HISS run on interstitial C near the interface between nitrided SiO2 and the polar faces of 4H-SiC, 5.9 Å into the 4H-SiC from interface 1, the Si face, (0001), of 4H-SiC against nitrided SiO2, bonded to 1 C + 2 Si at charge +2, bonded to 1 C + 3 Si at charge -2 (remark: one site in one model; its rebonding leaves an atom further out short of a bond; the same calculation in HSE06 missed its lab check) finished: effective U for charge state 0 = 1.01 eV, effective U for charge state -1 = 0.15 eV